Calculated properties

Calculations on an isolated [2$\bar{1}$$\bar{1}$0] wire in vacuum, 0.87 nm in diameter, of palladium silicide [No. 189] (27-atom Pd$_{18}$Si$_9$ repeat unit, axial transport at 300 K) with RPBE on rescaled r2SCAN geometries (remark: not checked against measurements; partly reconstructed from the ideal cut; very sensitive to the Fermi level) yield a conductance in the ballistic limit of 2.99 G₀, an area-specific ballistic conductance G$_{bal}$/A of 0.383 ×10¹⁵ S/m², a specific ballistic conductance (G/A) divided by its bulk value of 1.07 and a conductivity relative to bulk at the same constant relaxation time of 0.893.

With RPBE on rescaled r2SCAN geometries, we obtain for an isolated [111] wire in vacuum, 0.42 nm in diameter, of intermetallic Mo$_3$Al [No. 223] (8-atom Al$_2$Mo$_6$ repeat unit, axial transport at 300 K) (remark: not checked against measurements; partly reconstructed from the ideal cut; gapped, so only thermal carriers conduct and the value is very unsure) a conductance in the ballistic limit of 0.253 G₀, an area-specific ballistic conductance G$_{bal}$/A of 0.136 ×10¹⁵ S/m², a specific ballistic conductance (G/A) divided by its bulk value of 0.271, a conductivity relative to bulk at the same constant relaxation time of 0.121 and a majority-spin ballistic conductance fraction G$_{maj}$/(G$_{maj}$ + G$_{min}$) of 25 %.

Calculations on an isolated [0001] wire in vacuum, 1.25 nm in diameter, of intermetallic Pd$_2$Al$_3$ [No. 164] (40-atom Al$_{24}$Pd$_{16}$ repeat unit, axial transport at 300 K) with r²SCAN (remark: not checked against measurements) yield a conductance in the ballistic limit of 7.85 G₀, an area-specific ballistic conductance G$_{bal}$/A of 0.493 ×10¹⁵ S/m², a specific ballistic conductance (G/A) divided by its bulk value of 1.13 and a conductivity relative to bulk at the same constant relaxation time of 0.799.

With PBEsol on rescaled r2SCAN geometries, we obtain for an isolated [10$\bar{1}$0] wire in vacuum, 0.62 nm in diameter, of ditantalum nitride [No. 164] (12-atom Ta$_8$N$_4$ repeat unit, axial transport at 300 K) (remark: not checked against measurements; another spin state competes) a conductance in the ballistic limit of 3.99 G₀, an area-specific ballistic conductance G$_{bal}$/A of 1.04 ×10¹⁵ S/m², a specific ballistic conductance (G/A) divided by its bulk value of 1.49, a conductivity relative to bulk at the same constant relaxation time of 0.575 and a majority-spin ballistic conductance fraction G$_{maj}$/(G$_{maj}$ + G$_{min}$) of 56 %.

Calculations on an isolated [100] wire in vacuum, 1.01 nm in diameter, of titanium aluminide [No. 123] (hkl of the 4-atom cell, Al$_{10}$Ti$_{10}$ repeat unit (20 atoms), 300 K, longitudinal conduction) with r²SCAN (remark: not checked against measurements; magnetic here, unlike the bulk, perhaps spuriously) yield a conductance in the ballistic limit of 1.86 G₀, an area-specific ballistic conductance G$_{bal}$/A of 0.178 ×10¹⁵ S/m², a specific ballistic conductance (G/A) divided by its bulk value of 0.209, a conductivity relative to bulk at the same constant relaxation time of 0.0770 and a majority-spin ballistic conductance fraction G$_{maj}$/(G$_{maj}$ + G$_{min}$) of 64 %.

Calculations on an isolated [110] wire in vacuum, 2.03 nm in diameter, of scandium trialuminide [No. 221] (110-atom Al$_{82}$Sc$_{28}$ repeat unit, axial transport at 300 K) with RPBE on rescaled r2SCAN geometries (remark: not checked against measurements; a slightly lower magnetic state may exist) yield a conductance in the ballistic limit of 13.1 G₀, an area-specific ballistic conductance G$_{bal}$/A of 0.304 ×10¹⁵ S/m², a specific ballistic conductance (G/A) divided by its bulk value of 0.542 and a conductivity relative to bulk at the same constant relaxation time of 0.179.

With r²SCAN, we obtain for an isolated [110] wire in vacuum, 0.79 nm in diameter, of osmium monosilicide [No. 221] (16-atom Os$_8$Si$_8$ repeat unit, axial transport at 300 K) (remark: not checked against measurements; magnetic here, unlike the bulk, perhaps spuriously) a conductance in the ballistic limit of 5.10 G₀, an area-specific ballistic conductance G$_{bal}$/A of 0.808 ×10¹⁵ S/m², a specific ballistic conductance (G/A) divided by its bulk value of 1.77, a conductivity relative to bulk at the same constant relaxation time of 0.999 and a majority-spin ballistic conductance fraction G$_{maj}$/(G$_{maj}$ + G$_{min}$) of 41 %.

Calculations on an isolated [110] wire in vacuum, 0.46 nm in diameter, of triniobium aluminide [No. 223] (7-atom Al$_2$Nb$_5$ repeat unit, axial transport at 300 K) with PBEsol on rescaled r2SCAN geometries (remark: not checked against measurements) yield a conductance in the ballistic limit of 1.19 G₀, an area-specific ballistic conductance G$_{bal}$/A of 0.558 ×10¹⁵ S/m², a specific ballistic conductance (G/A) divided by its bulk value of 0.562, a conductivity relative to bulk at the same constant relaxation time of 0.511 and a majority-spin ballistic conductance fraction G$_{maj}$/(G$_{maj}$ + G$_{min}$) of 59 %.

With RPBE on rescaled r2SCAN geometries, we obtain for an isolated [111] wire in vacuum, 0.58 nm in diameter, of intermetallic ScAl [No. 221] (8-atom Al$_4$Sc$_4$ repeat unit, axial transport at 300 K) (remark: not checked against measurements; partly reconstructed from the ideal cut; very sensitive to the Fermi level) a conductance in the ballistic limit of 1.40 G₀, an area-specific ballistic conductance G$_{bal}$/A of 0.403 ×10¹⁵ S/m², a specific ballistic conductance (G/A) divided by its bulk value of 1.05, a conductivity relative to bulk at the same constant relaxation time of 0.761 and a majority-spin ballistic conductance fraction G$_{maj}$/(G$_{maj}$ + G$_{min}$) of 53 %.

With r²SCAN, we obtain for an isolated [100] wire in vacuum, 0.58 nm in diameter, of platinum dialuminide [No. 225] (9-atom Al$_6$Pt$_3$ repeat unit, axial transport at 300 K) (remark: not checked against measurements; gapped, so only thermal carriers conduct and the value is very unsure) a conductance in the ballistic limit of 0.0010 G₀, an area-specific ballistic conductance G$_{bal}$/A of 0.0003 ×10¹⁵ S/m², a specific ballistic conductance (G/A) divided by its bulk value of 0.0003 and a conductivity relative to bulk at the same constant relaxation time of 0.0001.

With PBEsol on rescaled r2SCAN geometries, we obtain for an isolated [001] wire in vacuum, 0.61 nm in diameter, of palladium monosilicide [No. 62] (12-atom Pd$_6$Si$_6$ repeat unit, axial transport at 300 K) (remark: not checked against measurements) a ballistic conductance for a Fermi level shift of -0.2 eV of 2.01 G₀, a ballistic conductance for a Fermi level shift of -0.1 eV of 1.18 G₀, a ballistic conductance for a Fermi level shift of +0.1 eV of 1.09 G₀ and a ballistic conductance for a Fermi level shift of +0.2 eV of 1.01 G₀.